MgSc2SnO6 (P-3m1, #164)
functional: HSE06 hybrid DFT
computed band gap: 1.92 eV

Sn2PtS5Se (Cm)
functional: MS-B86bl
remark: doubtful: it includes the strain energy of another functional's geometry
E_form: -0.32 eV atom⁻¹

CaLaSi2 (Cmcm, #63), (001) face, film 6.6 angstroms in thickness
functional: HSE06 hybrid DFT
WF: 3.49 eV

YGe (C2/c, #15), neutral C interstitial defect, supercell size: 32 atoms
functional: HSE06 hybrid DFT
average DOS within approximately ±0.4 eV of the Fermi level: 0.450 states/eV per atom

Ti2Ir2Co2GaAl (P-4m2, #115), neutral Al on the Ga site, 32-site supercell, all Δμ = 0 relative to the elemental phases
functional: DFT (PBEsol)
ΔE_f: -0.61 eV

CrMnAl2 (P4mm, #99), (110) face, film 8.2 angstroms in thickness
functional: DFT (PBEsol)
WF: 4.62 eV

LaFeCoB2 (I-4m2, #119)
functional: OFR2
average DOS within approximately ±0.2 eV of the Fermi level: 0.415 states/eV per atom

NiAu4 (I4/m, #87), (110) face, film 13.4 angstroms in thickness
functional: AM05
average DOS within approximately ±0.2 eV of the Fermi level: 0.540 states/eV per atom

Zr4O4Te3S (I4mm)
functional: MACE-MPA-0+D3(BJ) (machine-learned potential)
remark: doubtful: it relaxed to a cell whose proportions differ from the given one's by over 8%
volume per atom: 17.5 A^3/atom

alpha-Sr2VO4
functional: DFT (PBEsol)
average DOS within approximately ±0.4 eV of the Fermi level: 0.294 states/eV per atom
spin polarization near the Fermi level: 70.37 %
max. atomic spin moment m_s: 0.644 μ_B

La3ScZn4 (P4/mmm, #123), Zr incorporated on the Sc sublattice, 1 out of 4
functional: TM
remark: doubtful: it includes the strain energy of another functional's geometry
substitution energy: 0.04 eV

WMoPt4 (P4/mmm), (110) surface, 3.9 Å film
functional: DFT (PBEsol)
average DOS within approximately ±0.2 eV of the Fermi level: 1.132 states/eV per atom

Cs2HgSnTe4 (I-42m, #121), (100) face, film 13.5 angstroms in thickness
functional: HISS
remark: doubtful: it includes the strain energy of another functional's geometry
surface energy σ: 0.15 J/m²

RuNbO4 (P-421m, #113)
functional: SG4
average DOS within approximately ±0.4 eV of the Fermi level: 0.352 states/eV per atom

Sr3Sc2Cu2O5Se2 (I4/mmm, #139), Bi incorporated on the Se sublattice, 1 out of 4
functional: HSE06 hybrid DFT
remark: doubtful: it includes the strain energy of another functional's geometry
substitution energy: 2.87 eV

KIBr (C2/m, #12)
functional: MACE-MPA-0 (machine-learned potential)
isotropic shear modulus μ (Hill approximation): 2.53 GPa
Young's modulus (Voigt–Reuss–Hill average): 7.00 GPa
highest Γ-point phonon frequency of the simulation cell: 193.7 cm^-1
mixing enthalpy with respect to C2/m KBr2 and C2/m KI2: -31.15 meV per atom
Poisson's ratio ν_H in the Hill approximation: 0.384
longitudinal sound velocity v_l (polycrystalline): 2.186 km s⁻¹

Ta2Pt2Se5Te3 (P3m1, #156), Br incorporated on the Se sublattice (site 5 of 5), 1 out of 20
functional: r2SCAN+D3(BJ)
substitution energy: 0.09 eV

YPd4Zn8 (C2/m, #12), neutral Pd vacancy (site 2 of 2), 26-site supercell, all Δμ = 0 relative to the elemental phases
functional: HSE06 hybrid DFT
remark: doubtful: it includes the strain energy of another functional's geometry
ΔE_f: 2.17 eV

In7Al (Fm-3m), neutral In vacancy (next to 12 In), 32-atom cell, Al-rich
functional: r2SCAN+SOC
remark: doubtful
ΔE_f: -0.13 eV

hexagonal close-packed elemental ruthenium, (10-11) face, film 4.1 angstroms in thickness
functional: HSE06 hybrid DFT
average DOS within approximately ±0.2 eV of the Fermi level: 0.866 states/eV per atom

AuCu8, (101)-oriented slab, ~10 Å slab cut parallel to {311} of the cubic parent structure, with Mn occupying the outermost Cu sites
functional: HSE06 hybrid DFT
WF: 3.59 eV

Sr2Au4ZnSi3 (C222), Sn substituting for Si (5-fold site), 1 in 9
functional: SevenNet-l3i5 (machine-learned potential)
substitution energy: -0.08 eV

Li2VGeO5 (P4/nmm), Mg substituting for Li, 12.5% Mg
functional: HSE06 hybrid DFT
remark: doubtful
computed widest DOS gap near the Fermi level E_F: 1.970 eV

Cs2IrClBr5 (I4mm, #107), (100) face, film 7.4 angstroms in thickness
functional: r2SCAN+D3(BJ)-ATM
remark: doubtful: it includes the strain energy of another functional's geometry
surface energy σ: 0.17 J/m²